DFT results

[DFT (r2SCAN)] cubic BaAlF6 [Fm-3m, No. 225]: mean Bader charge on barium atoms = 1.79 e, mean Bader charge on aluminum atoms = 2.64 e, mean Bader charge on fluorine atoms = -0.74 e
[DFT (r2SCAN)] tetragonal CeSnOS2 [P4/nmm, No. 129]: mean Bader charge on cerium atoms = 2.17 e, mean Bader charge on tin atoms = 1.24 e, mean Bader charge on oxygen atoms = -1.26 e, mean Bader charge on sulfur atoms = -1.07 e
[DFT (r2SCAN)] monoclinic NiPd4Pt [C2/m, No. 12]: mean Bader charge on nickel atoms = 0.50 e, mean Bader charge on palladium atoms = -0.04 e, mean Bader charge on platinum atoms = -0.32 e
[DFT (r2SCAN)] tetragonal CoPd2Ag [P4/mmm, No. 123]: mean Bader charge on cobalt atoms = 0.51 e, mean Bader charge on palladium atoms = -0.30 e, mean Bader charge on silver atoms = 0.08 e